Computed values

[r²SCAN] cubic SiC [F-43m], B_Si at the C-core Lomer edge dislocation, Burgers vector 1/2⟨110⟩, line along ⟨110⟩, glide plane (001), core structure: 5/7 ring, one defect per 12.3 Å of line (remark: this method missed its lab check in Si; the crystal between the cell's cores is strongly sheared): binding energy to the dislocation (positive if they attract, Fermi level 0.34 eV above the valence band) = 1.82 eV, binding energy to the dislocation (positive if they attract, Fermi level 1.66 eV above the valence band) = 1.06 eV